[optB88-vdW//r2SCAN+rVV10] bare Ru(0001), reaction Hf(NEtMe)4 → C12H31HfN4* + H* (by C-H scission; Hf(NEtMe)4 = tetrakis(ethylmethylamido)hafnium) at a full inhibitor layer of pyridine (bound by pyridine → pyridine*; 2.5 per nm²), less one molecule per cell,, 1.57 nm² cell (remark: not checked against measurements): transition-state energy (relative to the separated reactants) = -0.47 eV, activation barrier (from the adsorbed state) = 0.96 eV, shift of the transition-state energy by the inhibitor (inhibited less uninhibited surface, each at its best site) = 2.15 eV, reaction energy (from the separated reactants to the adsorbed products) = -0.93 eV